First-principles data

* gallium antimonide (space group Pa$\bar{3}$, cubic): PBEsol+D3(BJ) electronic DOS in a window of about ±0.4 eV centered on the Fermi energy 0.167 states/eV per atom
* ordered W$_{0.5}$Mo$_{0.5}$N (space group R3, rhombohedral), +2.4% biaxial strain parallel to (11$\bar{2}$0), zero out-of-plane strain: PBEsol electronic DOS in a window of about ±0.4 eV centered on the Fermi energy 0.489 states/eV per atom, average in-plane stress (σ$_{xx}$ + σ$_{yy}$)/2 (tensile > 0) 20.85 GPa
* C2Ge3Si7 (space group Cm): LDA electronic DOS in a window of about ±0.4 eV centered on the Fermi energy 0.136 states/eV per atom
* HfWO$_{4}$ (space group Pc, monoclinic), biaxially strained by +1.6% in the (010) plane: PBE electronic DOS in a window of about ±0.4 eV centered on the Fermi energy 0.385 states/eV per atom, strain energy per atom 6.123 meV/atom, average in-plane stress (σ$_{xx}$ + σ$_{yy}$)/2 (tensile > 0) 5.634 GPa
* WSi2C3 (space group P3m1): PBE electronic DOS in a window of about ±0.4 eV centered on the Fermi energy 0.268 states/eV per atom
* ordered Sn$_{0.5}$Ge$_{0.25}$Si$_{0.25}$S$_{2}$ (space group Cmm2, orthorhombic): PBEsol electronic DOS in a window of about ±0.4 eV centered on the Fermi energy 0.204 states/eV per atom
* Fe$_{3}$Co$_{4}$Ni$_{2}$Sn$_{3}$ (space group P$\bar{3}$m1, trigonal): PBE electronic DOS in a window of about ±0.4 eV centered on the Fermi energy 0.936 states/eV per atom, spin polarization around the Fermi energy -53.90 %, max. atomic spin moment m$_{s}$ 2.950 μB
* TaVN$_{2}$ (space group P$\bar{6}$, hexagonal), +5.4% [1$\bar{1}$00]/[11$\bar{2}$0] shear strain: PBEsol electronic DOS in a window of about ±0.4 eV centered on the Fermi energy 0.238 states/eV per atom, strain energy per atom 14.20 meV/atom, shearing stress (τ) 8.156 GPa